Ag5Cl3I2 (space group Immm) was studied in DFT-PBEsol, where its formation energy equals -0.36 eV/atom. Within DFT-PBE, orthorhombic As1 Cr1 Mo2 (space group I222) is found to have a formation energy of 0.03 eV/atom. trigonal C5 Si3 Ti2 (space group P3m1) was studied in SevenNet-0 (machine-learned potential), where its formation energy equals -0.26 eV/atom. Within SCAN, YGa3 (space group Pm-3m) is found to have a formation energy of -0.61 eV/atom. Within DFT-PBEsol, tetragonal Ba3 Nb2 O9 Zr1 (space group P4/mmm) is found to have a formation energy of -3.14 eV/atom. tetragonal In1 Na1 O1 (space group P4/mmm) was studied in DFT (r2SCAN) (remark: doubtful: it includes the strain energy of another functional's geometry), where its formation energy equals -1.08 eV/atom. Within DFT-PBE, hexagonal ordered TiTe0.25S0.75 (space group P-6m2) is found to have a formation energy of -1.19 eV/atom. Within DFT (LDA), rhombohedral B1 La1 O6 Sc2 (space group R32) (remark: doubtful: it includes the strain energy of another functional's geometry) is found to have a formation energy of -3.30 eV/atom. hexagonal Ti1 Zn1 (space group P-6m2) was studied in MACE-MPA-0 (machine-learned potential), where its formation energy equals 0.00 eV/atom. Within DFT-PBE, MgZnSn2O6 (space group R3) is found to have a formation energy of -1.79 eV/atom. Within PET-OMat-S (machine-learned potential), hexagonal Al1 B5 N6 (space group P-6m2) (remark: doubtful: it includes the strain energy of another functional's geometry) is found to have a formation energy of -0.79 eV/atom. Within DFT (r2SCAN), Zr3WGe3Si5 (space group P2) is found to have a formation energy of -0.37 eV/atom. cubic Br1 Cs1 (space group F-43m) was studied in r²SCAN+D3(BJ), where its formation energy equals -2.02 eV/atom. In experiments on Br1 Cs1 (Pm-3m), the formation enthalpy is -400 kJ/mol (298 K). Within MACE-MPA-0 (machine-learned potential), rhombohedral Nb1 W1 (space group R-3m) is found to have a formation energy of 0.35 eV/atom. Ga5P4As (space group Cm) was studied in SCAN (remark: doubtful: it includes the strain energy of another functional's geometry), where its formation energy equals -0.44 eV/atom. Within DFT (LDA), trigonal Pt1 S5 Se1 Sn2 (space group P3m1) (remark: doubtful: it includes the strain energy of another functional's geometry) is found to have a formation energy of -0.49 eV/atom. rhombohedral B1 Cr2 La1 O6 (space group R32) was studied in DFT-PBE (remark: not the ground state), where its formation energy equals -2.09 eV/atom. cubic Hf1 La1 Na1 O6 Pb1 (space group F-43m) was studied in DFT (r2SCAN), where its formation energy equals -2.57 eV/atom. PbSi3C4 (space group Pmm2) was studied in r²SCAN+D3(BJ), where its formation energy equals 0.17 eV/atom. Within PBE+D3(BJ), orthorhombic Nb2 O5 (space group Pbam) is found to have a formation energy of -2.60 eV/atom. Experimentally, Nb2 O5 (phase not stated) has a formation enthalpy of -2.82 eV/atom (298 K, combustion calorimetry). hexagonal In2 N1 P1 (space group P-6m2) was studied in rev-vdW-DF2, where its formation energy equals 0.69 eV/atom. hexagonal Ba1 O6 Pb1 V2 (space group P-6m2) was studied in DFT (LDA) (remark: doubtful: it includes the strain energy of another functional's geometry), where its formation energy equals -2.64 eV/atom. Within PET-OMat-S (machine-learned potential), trigonal Au1 Cr1 Te2 (space group P-3m1) is found to have a formation energy of -0.05 eV/atom. hexagonal Sc1 Zn3 (space group P63/mmc) was studied in SevenNet-0 (machine-learned potential), where its formation energy equals -0.31 eV/atom.